Calculated properties

Q: What does rev-vdW-DF2 give for the band of the O-H stretch of hydrogen-bonded OH bonded to Si (the higher in wavenumber of 2 such; one mode per cell) at the reacting site after the step O-H* + O-Hf(OH)3* → (O)2Hf(OH)2* + H2O (earlier: HfCl4 binds at O-H and loses Cl as HCl, then H2O replaces the grafted group's Cl with OH, releasing HCl (three times)) on a-SiO2 terminated by OH at an areal density of 4.1 nm⁻² (1.5 nm² cell) (remark: one small patch, and a learned potential made the glass; the product may have lower forms)?
A: The mean bond distance of the stretching bonds is 0.992 angstrom.

Task: estimate the HISS result for interstitial H in amorphous In-W oxide (In:W = 14:1) (mean over sites) (remark: a learned potential made the glass; not checked against measurements; single trapped electrons weren't searched, and may be lower in hybrids; some of its traps are shallow in r2SCAN, and may ionise in a larger cell).
Answer: (1+/1-) thermodynamic transition level below the conduction band edge -0.55 eV and (+1/-1) charge transition level below the conduction band minimum, after any downhill hop in each charge state -0.55 eV

Q: What does r²SCAN+rVV10 on r²SCAN geometries give for Ir interstitial in hydrogenated amorphous silicon (a-Si:H, 10 at.% H) (Fermi level at mid-gap) (remark: not checked against measurements; a learned potential made the glass; no lower charge was tried; an electronic state is unsure)?
A: The most stable charge state is 0.00 e.

Q: What does HSE06 ΔSCF give for a Ge atom (bonded to 4 Ge at 2.43 to 2.48 Å; 3.3 Å from the defect's centre; 5.0 Å into the Ge from the interface) at interstitial H (charge +1; 7.3 Å into the Ge from the interface) in a stack of GeO2/Ge(001) interface (remark: atoms' shifts narrowly missed their lab check; one small model of the interface)?
A: The Ge 2p CLS vs. the average BE inside defect-free Ge is 0.36 eV.

Q: What does rev-vdW-DF2 give for S diffusion along the coincidence interface of Cu(111) with two sheets of graphene (matched at 12:13 surface cells, rotated by 16.1°, graphene strained by -1.5% and -1.5%) (remark: the same calculation in r2SCAN missed its lab check; an idealized interface)?
A: The activation energy for diffusion along [-101] (including any defect formation energy) is 0.78 eV, the activation energy for diffusion along [1-21] (including any defect formation energy) is 0.78 eV, the change in diffusion activation energy from bulk to boundary (direction of lowest activation energy) is -0.66 eV and the Ea,gb(min) − Ea,bulk + ΔE_seg is -1.92 eV.

Q: What does r²SCAN+rVV10 give for the reaction Te-O + HF → Te-F + H-O of one molecule with one Te-O bond in amorphous TeO2 network (at one 1.89 Å bond picked for a low transition state, with the attacked Te bonded to 4 O, and the leaving O to 2 Te at an angle of 107° to the bond) (remark: barely checked against measurements; a learned potential made the glass; probably about 0.2 eV too low, to judge by coupled cluster on molecules; the highest of 3 saddles)?
A: The E(TS) − E(free molecule) − E(empty glass) is -0.26 eV and the Ea (from the molecule's lowest state next to the bond) is 0.55 eV.

Task: estimate the r²SCAN on HSE06 geometries result for platinum at the silicon position in 4H-silicon carbide [P6_3mc] (4H polytype, charge 0, spin 1, on the hexagonal site of Si, about Cs symmetry) (remark: the ground state is unsure).
Answer: total carbon spin population 1.09 electrons, total platinum spin population 0.64 electrons and total silicon spin population 0.27 electrons

Q: What does RPBE//rev-vdW-DF2 give for the reaction TiCpCl3* → TiCpCl2* + Cl* on Al-terminated γ-TiAl(110) precovered with 7.3 CH3 per nm² (1.37 nm² cell) (remark: the surface itself rearranges; counts from the reactant's rearranged layer; any barrier to entering the layer is left out)?
A: The transition-state energy referenced to the vapour-phase reactant is 2.20 eV.

Q: What does rev-vdW-DF2 give for the reaction H2* → 2 H* on Si-terminated IrSi(011) (axes b < a < c) precovered with 15.3 Si per nm² (1.57 nm² cell) (remark: not checked against measurements; a stray imaginary mode, so a lower structure may lie near; the surface itself rearranges; the layer is metastable)?
A: The reaction energy with each species adsorbed separately is -1.52 eV.

Q: What does HSE06//r²SCAN+rVV10 give for the removal of one surface atom as SrF2(g) on restructured, hydroxylated tetragonal-phase SrTiO3(001) slab, SrO-terminated, with OH bridging pairs of Sr and lattice OH, with 1.7 HF per square nanometre adsorbed (1.21 nm² cell) (remark: not checked against measurements; an upper bound)?
A: The removal energy at the easiest site found, with any ligands taken from the surface is 3.82 eV.

Task: estimate the HSE06 on r²SCAN geometries result for an H atom (neighbours Zn at 1.61 Å (which has 3 O), Zn at 1.80 Å (4 O); nearest O at 2.60 and 2.74 Å) at an O vacancy with one H 2.5 Å away (charge -1; as H on metal; the missing O was bonded to 1 Ga and 2 Zn; the metals nearest to the vacant site are Zn at 1.3 Å, Ga at 1.7 Å, Ga at 2.8 Å, Zn at 2.9 Å and Zn at 3.4 Å) in In-Ga-Zn oxide (amorphous, 1:3:6 metal atomic ratio) (remark: such values missed their lab check, which had only other elements; a learned potential made the glass; metals trap two of the electrons, and in HSE06 such forms are almost never as stable as charge +1).
Answer: ²H quadrupole coupling C_Q (eQV_zz/h) 0.052 MHz and ηQ 0.73

Task: estimate the RPBE//r²SCAN+rVV10 result for the reaction Mn(PEt3)2* + 2 Cl* → Mn vacancy + MnCl2(PEt3)2(g) at a top Mn atom (originally bonded to 5 Cl) on MnCl2(10-14) (1.58 nm² cell) (remark: not checked against measurements; a state may be metastable).
Answer: desorption energy of the etching product -0.57 eV

Q: What does PBEsol on HSE06 geometries give for phosphorus at the nitrogen position adjacent to beryllium at the gallium position in wurtzite gallium nitride [P6_3mc] (charge 0, spin 1/2, about Cs symmetry, nucleus: Ga with 3 N at 1.92 to 1.93 Å and 1 P at 2.25 Å, 2.25 Å from the atom with the most spin)?
A: The ⁶⁹Ga nuclear quadrupole coupling eQV_zz/h is 7.66 MHz and the net spin within the atom's Voronoi cell is 0.012 electrons.

Task: estimate the rev-vdW-DF2 result for the surface reaction SiCl2CH3_ads → CH3_ads + SiCl2_ads over W(110) (remark: this method missed its lab check; only an estimate, as no saddle converged; further bonds break past the saddle).
Answer: Ea from the adsorbed reactant 1.04 eV

Task: estimate the result of a mean-field microkinetic model on RPBE//rev-vdW-DF2 (worse than guessing on published processes) for TaI5/N2H4 thermal ALD of TaN on N-terminated ε-TaN(10-11) (doses: 10 Pa for 2 s then 100 Pa for 10 s, with 5 s purges) (remark: this model missed its lab check; the model lacks some of a nitride's states, so a lack of growth may be false; no growth of TaN; that may be false, as this functional puts deposition too far uphill).
Answer: net number of N atoms deposited per unit area per cycle at 100 °C 0.00 atoms/nm², net number of Ta atoms deposited per unit area per cycle at 100 °C 0.00 atoms/nm², net number of N atoms deposited per unit area per cycle at 200 °C 0.00 atoms/nm² and net number of Ta atoms deposited per unit area per cycle at 200 °C 0.00 atoms/nm²

Q: What does RPBE ΔSCF on r²SCAN+rVV10 geometries give for a surface Co atom (bonded to 9 Co, and to O and Cl of the adsorbate; 0.2 Å above the adsorbate-free surface's top heavy atom) beside intact adsorbed MoOCl4 on adsorbate-free Co (0001) facet (coverage 1.19 per nm²) (remark: its lab check passed, but had no case like this; at best metastable, as a reacted form is lower; about the mean of a spin-split line)?
A: The binding energy offset of the cobalt 2p3/2 photoemission peak from the substrate's own peak is -0.17 eV.

Task: estimate the DFT-HSE06 result for magnesium at the gallium position adjacent to carbon at the oxygen position in β-gallium oxide (charge +2, spin 1/2, on the O site with 3 Ga at a mean 1.91 Å and the Ga site with 6 O at a mean 2.00 Å, about C1 symmetry, nucleus: Ga with 4 O at 1.79 to 1.95 Å, 2.59 Å from the atom with the most spin) (remark: the isotropic part lacks core polarization).
Answer: A_iso(⁶⁹Ga) 99.8 MHz and anisotropic part (A∥ − a_iso)/2 of the ⁶⁹Ga hyperfine interaction 6.16 MHz

Q: What does r²SCAN ΔSCF give for a random atom in amorphous indium gallium oxide with an atomic In:Ga ratio of 3:1 (defect-free) (remark: not checked against measurements; a learned potential made the glass)?
A: The site-averaged O 1s CLS in 3-fold indium coordination (11 sites, site BE minus mean O BE in the defect-free film) is -0.29 eV, the average O 1s BE shift for the 16 sites with 3 In and 1 Ga nearest neighbors (vs. the O mean in the defect-free film) is 0.32 eV, the site-averaged O 1s CLS in 4-fold indium coordination (11 sites, site BE minus mean O BE in the defect-free film) is 0.07 eV and the average O 1s BE shift for the 8 sites with 1 In and 2 Ga nearest neighbors (vs. the O mean in the defect-free film) is 0.04 eV.

Task: estimate the DFT-HSE06 result for an indium dangling bond with two As neighbours and one O neighbour plus an added F atom, near an Al2O3/InAs(001) (In-terminated) interface (0.5 Å into the InAs from interface 2, the lower cation-terminated (001) face of InAs against Al2O3) (remark: one site in one model; the passivant also bonds to other atoms).
Answer: net magnetic moment (spin only) in charge state 0 0.00 μ_B, shortest bond length of the F atom, to Al, charge state 0 1.884 angstrom and IAO charge of the F atom, charge state 0 -0.51 e

Task: estimate the rev-vdW-DF2 on r²SCAN+rVV10 geometries result for the reaction Si-O + CH3OH → Si-OCH3 + H-O of one molecule with one Si-O bond in amorphous La2Si2O7 network (at one 1.63 Å bond picked for a low transition state and for a low product, with the attacked Si bonded to 4 O, and the leaving O to 1 Si and 2 La at angles of 100° and 130° to the bond) (remark: barely checked against measurements; a learned potential made the glass; other bonds change too; probably about 0.2 eV too low, to judge by coupled cluster on molecules; the search is unsure in glasses with a metal; the highest of 2 saddles; includes the molecule's move from another atom, where it may react more easily).
Answer: Ea (from the molecule's lowest state next to the bond) 0.26 eV

Q: What does DFT-HSE06 give for yttrium at the zirconium position adjacent to magnesium at the zirconium position in monoclinic zirconia (in its lowest form at each charge) (remark: not checked against measurements)?
A: The defect relaxation volume in charge state -1 at EF = E_VBM is 4.8 Å^3, the ΔV_rel (q = -1, EF = EC) is 5.4 Å^3, the ∂E^f/∂ε_biax, (001) plane, tensile ε > 0, q = -1, EF = VBM is -145 meV/% and the linear coefficient of E_f(ε) for uniaxial stress in the [100] direction, ε > 0 in tension, charge state -1, εF at the VBM is -124 meV/%.

Task: estimate the rev-vdW-DF2 result for the band of the C-H stretch of CH bonded to two C and Ru (5 modes per cell) at the reacting site after the step RuCp2 → Ru(C5H5)* + C5H5* on bare (111)-oriented Cu (0.9 nm² cell) (remark: not checked against measurements; the product may have lower forms).
Answer: out-of-plane IR intensity per cell 1.8 km/mol

Task: estimate the DFT-HSE06 result for an interstitial gold atom in rhombohedral lanthanum aluminate (remark: a lower state may be missing; the guest may have taken a host atom's site; not converged with the cell's size; spin-orbit coupling matters here, and is left out; less sure for a partly filled d or f shell; r2SCAN misplaces the host's 4f levels; the host's gap may be too narrow; this method missed its lab check).
Answer: (1+/1-) thermodynamic transition level above the valence band edge 3.92 eV and (1+/1-) thermodynamic transition level below the conduction band edge 1.56 eV

Q: What does LAK on r²SCAN geometries give for an O atom (bonded to 3 In and 1 Zn at 1.99 to 2.21 Å) (the higher in coupling of 2 such) in amorphous In-Ga-Zn oxide (In:Ga:Zn = 2:1:3) (defect-free, quenched sample 5) (remark: such values missed their lab check; a learned potential made the glass)?
A: The ¹⁷O quadrupole coupling C_Q (eQV_zz/h) is 0.79 MHz.

Q: What does PBEsol ΔSCF on r²SCAN+rVV10 geometries give for a Si atom (bonded to 4 O, and to N of the surface) of intact adsorbed Si(OEt)4 on clean TiN(100) surface (coverage 0.86 per nm²) (remark: not checked against measurements; the hole is probably overscreened in this small cell)?
A: The core-level Si 2p3/2 binding-energy shift (relative to Si bonded to 4 O in gaseous Si(OEt)4, after adding the adsorbate-free surface's work function) is -1.63 eV.

Q: What does ωB97M-V/SMD//B3LYP-D4 give for the third intermediate in the aqueous cleavage of the Si-N bond of Si(NHSiH3)(NH2)2-NHSiH3 (a cluster model of silicon nitride) by H3PO4 with H3O⁺ (3 further explicit waters, etchant at 1 mol/L, its parts already together, associative path; at this point: adduct)?
A: The Si–N(leaving group) Wiberg bond index is 0.46, the partial charge on the central Si from IAO population analysis is 1.73 e, the partial charge on the leaving nitrogen from intrinsic atomic orbital analysis is -0.94 e and the WBI of the newly formed Si–O bond is 0.59.

Task: estimate the DFT-HSE06 result for an interstitial hydrogen atom adjacent to an antimony monovacancy in zincblende gallium antimonide [F-43m] (in its lowest form at each charge) (remark: a charge isn't stable at this strain; not checked against measurements).
Answer: change in defect formation energy at -2% biaxial strain in the (001) plane, most favorable orientation, charge state +2, Fermi level at the VBM 261 meV

Q: What does DFT-r2SCAN give for V_N + H near the Si3N4/Si(001) interface (2.1 Å into the amorphous Si3N4 from interface 1) (remark: one site in one model; one charge is only metastable; the glass itself may hold the carrier; includes a wider rearrangement of the stack; its rebonding leaves an atom further out short of a bond; the defect moves or rebonds away from this site; its depth differs with its charge; the same calculation in HSE06 missed its lab check)?
A: The 0/-2 CTL with respect to the VBM of Si is 1.62 eV and the -1/-2 CTL with respect to the VBM of Si is 1.32 eV.

Q: What does r²SCAN on HSE06 geometries give for zinc at the aluminum position adjacent to chlorine at the oxygen position in corundum (alumina) (charge +1, spin 1/2, about C1 symmetry, nucleus: Cl with 3 Al at 2.14 to 2.25 Å and 1 Zn at 2.41 Å, part of the defect, 2.7 Å from the atom with the most spin) (remark: the sign means little, as η is near 1)?
A: The ³⁵Cl nuclear quadrupole coupling constant e²qQ/h is 12.2 MHz.

Q: What does HSE06 on r²SCAN geometries give for an O atom (bonded to 3 In; 3.44 Å from the defect) at interstitial H (charge -1; as H on metal; nearest metals In at 1.8 Å, In at 2.3 Å, Ga at 2.5 Å, In at 3.2 Å and Ga at 3.5 Å) in amorphous indium gallium oxide with an atomic In:Ga ratio of 2:1 (remark: such values missed their lab check; a learned potential made the glass; usually not the lowest form at this charge)?
A: The ¹⁷O quadrupole coupling C_Q (eQV_zz/h) is 2.45 MHz.

Task: estimate the ωB97M-V/SMD//B3LYP-D4 result for aqueous OH⁻ etching of the Si-O bond of Si(OH)3-OH (6 further explicit waters, etchant at 1 mol/L, associative path) (remark: this method missed its lab check).
Answer: gas-phase electronic contribution to ΔG‡ at 25 °C 30.0 kJ/mol, continuum solvation contribution to the Gibbs energy of activation at 25 °C 22.7 kJ/mol, ΔZPE‡ at 25 °C -0.7 kJ/mol, thermal enthalpy contribution to ΔG‡ at 25 °C -2.8 kJ/mol and entropic barrier −TΔS‡ at 25 °C 7.1 kJ/mol

Task: estimate the DFT-r2SCAN result for the 13 non-hydroxyl O atoms (those within 4 Å of the defect) at interstitial H (charge +1; as a hydroxyl; nearest metals Ga at 2.5 Å, In at 2.6 Å, In at 2.9 Å, Ga at 3.1 Å and Ga at 3.2 Å) in amorphous indium gallium oxide with an atomic In:Ga ratio of 1:1 (remark: not checked against measurements; a learned potential made the glass; without the cell's charged background, about 0.2 eV higher per unit of positive charge).
Answer: mean initial-state ΔEB(O 1s) relative to the same atoms with no defect 0.10 eV